Calculated properties

Task: estimate the a learned potential, on slabs that it relaxed and DFT didn't result for orthorhombic Ti₅Sb₃ [No. 62].
Answer: mean surface energy of the equilibrium shape, from slabs that a learned potential relaxed and DFT didn't 1.435 J/m², share of the equilibrium shape on its main form of face, from slabs that a learned potential relaxed and DFT didn't 25 %, flatness of the equilibrium shape, from slabs that a learned potential relaxed and DFT didn't 1.13, elongation of the equilibrium shape, from slabs that a learned potential relaxed and DFT didn't 1.05 and sphericity of the equilibrium shape, from slabs that a learned potential relaxed and DFT didn't 0.95

Task: estimate the a learned potential, on slabs that it relaxed and DFT didn't result for monoclinic CuMnO₂ [No. 12].
Answer: mean surface energy of the equilibrium shape, from slabs that a learned potential relaxed and DFT didn't 0.83 J/m², share of the equilibrium shape on its main form of face, from slabs that a learned potential relaxed and DFT didn't 46 %, flatness of the equilibrium shape, from slabs that a learned potential relaxed and DFT didn't 1.71, elongation of the equilibrium shape, from slabs that a learned potential relaxed and DFT didn't 1.516 and sphericity of the equilibrium shape, from slabs that a learned potential relaxed and DFT didn't 0.79

Task: estimate the a learned potential, on slabs that it relaxed and DFT didn't result for G-phase Hf₆Co₁₆Si₇.
Answer: mean surface energy of the equilibrium shape, from slabs that a learned potential relaxed and DFT didn't 2.788 J/m², share of the equilibrium shape on its main form of face, from slabs that a learned potential relaxed and DFT didn't 39 %, flatness of the equilibrium shape, from slabs that a learned potential relaxed and DFT didn't 1, elongation of the equilibrium shape, from slabs that a learned potential relaxed and DFT didn't 1 and sphericity of the equilibrium shape, from slabs that a learned potential relaxed and DFT didn't 0.98

Task: estimate the a learned potential, on slabs that it relaxed and DFT didn't result for orthorhombic LiZn₃Ga [No. 63].
Answer: mean surface energy of the equilibrium shape, from slabs that a learned potential relaxed and DFT didn't 0.92 J/m², share of the equilibrium shape on its main form of face, from slabs that a learned potential relaxed and DFT didn't 29 %, flatness of the equilibrium shape, from slabs that a learned potential relaxed and DFT didn't 1.235, elongation of the equilibrium shape, from slabs that a learned potential relaxed and DFT didn't 1.04 and sphericity of the equilibrium shape, from slabs that a learned potential relaxed and DFT didn't 0.95

Task: estimate the a learned potential, on slabs that it relaxed and DFT didn't result for orthorhombic MnCuGa [No. 74].
Answer: mean surface energy of the equilibrium shape, from slabs that a learned potential relaxed and DFT didn't 1.45 J/m², share of the equilibrium shape on its main form of face, from slabs that a learned potential relaxed and DFT didn't 29 %, flatness of the equilibrium shape, from slabs that a learned potential relaxed and DFT didn't 1.208, elongation of the equilibrium shape, from slabs that a learned potential relaxed and DFT didn't 1.01 and sphericity of the equilibrium shape, from slabs that a learned potential relaxed and DFT didn't 0.97

Task: estimate the a learned potential, on slabs that it relaxed and DFT didn't result for tetragonal Sm₂Au₂Hg [No. 127] (face: (0 0 1)).
Answer: mean surface energy of the equilibrium shape, from slabs that a learned potential relaxed and DFT didn't 1.07 J/m², share of the equilibrium shape on its main form of face, from slabs that a learned potential relaxed and DFT didn't 30 %, flatness of the equilibrium shape, from slabs that a learned potential relaxed and DFT didn't 1.03, elongation of the equilibrium shape, from slabs that a learned potential relaxed and DFT didn't 1, sphericity of the equilibrium shape, from slabs that a learned potential relaxed and DFT didn't 0.97 and share of the equilibrium shape on {001}, from slabs that a learned potential relaxed and DFT didn't 0.60 %

Task: estimate the a learned potential, on slabs that it relaxed and DFT didn't result for Ti6Sn5 [P63/mmc].
Answer: mean surface energy of the equilibrium shape, from slabs that a learned potential relaxed and DFT didn't 1.59 J/m², share of the equilibrium shape on its main form of face, from slabs that a learned potential relaxed and DFT didn't 54 %, flatness of the equilibrium shape, from slabs that a learned potential relaxed and DFT didn't 1.106, elongation of the equilibrium shape, from slabs that a learned potential relaxed and DFT didn't 1 and sphericity of the equilibrium shape, from slabs that a learned potential relaxed and DFT didn't 0.95

Task: estimate the a learned potential, on slabs that it relaxed and DFT didn't result for hexagonal ScPtSn [No. 190].
Answer: mean surface energy of the equilibrium shape, from slabs that a learned potential relaxed and DFT didn't 1.57 J/m², share of the equilibrium shape on its main form of face, from slabs that a learned potential relaxed and DFT didn't 59 %, flatness of the equilibrium shape, from slabs that a learned potential relaxed and DFT didn't 1.18, elongation of the equilibrium shape, from slabs that a learned potential relaxed and DFT didn't 1 and sphericity of the equilibrium shape, from slabs that a learned potential relaxed and DFT didn't 0.95

Q: What does a learned potential, on slabs that it relaxed and DFT didn't give for triclinic Mn₇F₁₆ [No. 2]?
A: The mean surface energy of the equilibrium shape, from slabs that a learned potential relaxed and DFT didn't is 0.50 J/m², the share of the equilibrium shape on its main form of face, from slabs that a learned potential relaxed and DFT didn't is 27 %, the flatness of the equilibrium shape, from slabs that a learned potential relaxed and DFT didn't is 1.4, the elongation of the equilibrium shape, from slabs that a learned potential relaxed and DFT didn't is 1.02 and the sphericity of the equilibrium shape, from slabs that a learned potential relaxed and DFT didn't is 0.91.

Task: estimate the a learned potential, on slabs that it relaxed and DFT didn't result for monoclinic Sr₃Ge₂N₂ [No. 11].
Answer: mean surface energy of the equilibrium shape, from slabs that a learned potential relaxed and DFT didn't 0.90 J/m², share of the equilibrium shape on its main form of face, from slabs that a learned potential relaxed and DFT didn't 20 %, flatness of the equilibrium shape, from slabs that a learned potential relaxed and DFT didn't 1.05, elongation of the equilibrium shape, from slabs that a learned potential relaxed and DFT didn't 1.23 and sphericity of the equilibrium shape, from slabs that a learned potential relaxed and DFT didn't 0.95

Q: What does a learned potential, on slabs that it relaxed and DFT didn't give for orthorhombic MnNb₂O₆ [No. 60]?
A: The mean surface energy of the equilibrium shape, from slabs that a learned potential relaxed and DFT didn't is 1.19 J/m², the share of the equilibrium shape on its main form of face, from slabs that a learned potential relaxed and DFT didn't is 32 %, the flatness of the equilibrium shape, from slabs that a learned potential relaxed and DFT didn't is 1.09, the elongation of the equilibrium shape, from slabs that a learned potential relaxed and DFT didn't is 1.09 and the sphericity of the equilibrium shape, from slabs that a learned potential relaxed and DFT didn't is 0.95.

Q: What does a learned potential, on slabs that it relaxed and DFT didn't give for orthorhombic EuAl₂Se₄ [No. 66]?
A: The mean surface energy of the equilibrium shape, from slabs that a learned potential relaxed and DFT didn't is 0.41 J/m², the share of the equilibrium shape on its main form of face, from slabs that a learned potential relaxed and DFT didn't is 65 %, the flatness of the equilibrium shape, from slabs that a learned potential relaxed and DFT didn't is 1.03, the elongation of the equilibrium shape, from slabs that a learned potential relaxed and DFT didn't is 1.63 and the sphericity of the equilibrium shape, from slabs that a learned potential relaxed and DFT didn't is 0.85.

Task: estimate the a learned potential, on slabs that it relaxed and DFT didn't result for trigonal Ni₃AlO₆ [No. 164].
Answer: mean surface energy of the equilibrium shape, from slabs that a learned potential relaxed and DFT didn't 1.081 J/m², share of the equilibrium shape on its main form of face, from slabs that a learned potential relaxed and DFT didn't 38 %, flatness of the equilibrium shape, from slabs that a learned potential relaxed and DFT didn't 1.32, elongation of the equilibrium shape, from slabs that a learned potential relaxed and DFT didn't 1 and sphericity of the equilibrium shape, from slabs that a learned potential relaxed and DFT didn't 0.88

Task: estimate the a learned potential, on slabs that it relaxed and DFT didn't result for tetragonal Rh₄Zn₃Al [No. 123].
Answer: mean surface energy of the equilibrium shape, from slabs that a learned potential relaxed and DFT didn't 2.40 J/m², share of the equilibrium shape on its main form of face, from slabs that a learned potential relaxed and DFT didn't 41.9 %, flatness of the equilibrium shape, from slabs that a learned potential relaxed and DFT didn't 1.05, elongation of the equilibrium shape, from slabs that a learned potential relaxed and DFT didn't 1 and sphericity of the equilibrium shape, from slabs that a learned potential relaxed and DFT didn't 0.96

Task: estimate the a learned potential, on slabs that it relaxed and DFT didn't result for hexagonal Hf₂Ni₃Si [No. 194].
Answer: mean surface energy of the equilibrium shape, from slabs that a learned potential relaxed and DFT didn't 2.44 J/m², share of the equilibrium shape on its main form of face, from slabs that a learned potential relaxed and DFT didn't 21.2 %, flatness of the equilibrium shape, from slabs that a learned potential relaxed and DFT didn't 1.01, elongation of the equilibrium shape, from slabs that a learned potential relaxed and DFT didn't 1 and sphericity of the equilibrium shape, from slabs that a learned potential relaxed and DFT didn't 0.99

Task: estimate the a learned potential, on slabs that it relaxed and DFT didn't result for hexagonal Ca₃InN₃ [No. 176].
Answer: mean surface energy of the equilibrium shape, from slabs that a learned potential relaxed and DFT didn't 0.99 J/m², share of the equilibrium shape on its main form of face, from slabs that a learned potential relaxed and DFT didn't 40 %, flatness of the equilibrium shape, from slabs that a learned potential relaxed and DFT didn't 1.41, elongation of the equilibrium shape, from slabs that a learned potential relaxed and DFT didn't 1 and sphericity of the equilibrium shape, from slabs that a learned potential relaxed and DFT didn't 0.879